DFT results

Crystal	System	Theory	Remark	Transition level above valence band of amorphous HfO2 (-1/-2) [eV]
O vacancy with Mg in place of Hf beside it near the interface of amorphous HfO2 on amorphous SiO2	depth in a-HfO2 = 0.3 Å, relative to interface 1	DFT-HSE06	one site in one model; a metastable level; this method missed its lab check	3.60